Calculated properties

r²SCAN ΔSCF on r²SCAN+rVV10 geometries gives an N atom (in C4H12N2Sn; bonded to 2 C and Sn) of the adsorbed product of the step O-H* + O-Sn(NMe2)3* → (O)2Sn(NMe2)2* + HNMe2 (earlier: Sn(NMe2)4 binds at O-H and loses NMe2 as HNMe2) on amorphous SiO2 with 4.1 OH groups/nm² (surface concentration Γ = 0.69 nm⁻²) (remark: not checked against measurements; one small patch, and a learned potential made the glass; the surface is metastable, as it has a lower form; the product may have lower forms) a ΔBE(N 1s) relative to N bound to 2 C and Sn in TDMASn vapor of 0.93 eV, an initial-state term of the nitrogen 1s core-level shift (CLS), taking nitrogen bonded to 2 C and Sn in an isolated Sn[N(CH₃)₂]₄ molecule as zero of 1.47 eV and a final-state (screening) part of the N 1s shift (relative to N bonded to 2 C and Sn in gaseous Sn(NMe2)4) of -0.54 eV.